Computed values

According to hybrid DFT (HSE06), B2 MgAg (Pm-3m) (r2SCAN structure) has an average carrier speed at the Fermi level of 15.3 ×10⁵ m/s.
According to DFT-PBEsol, orthorhombic Nb₅B₆ (Cmmm) (r2SCAN structure, axes a < c < b) has an average carrier speed at the Fermi level of 6.20 ×10⁵ m/s.